formula	theory	remark	Ta-N bond length of the adsorbed species [angstrom]	longest N-H bond length in the adsorbate [angstrom]
Ta(NH2)(HF)F2 adsorbed on N-terminated ε-TaN(10-11)	rev-vdW-DF2	some starts fell apart, so it may be short-lived	2.36	1.04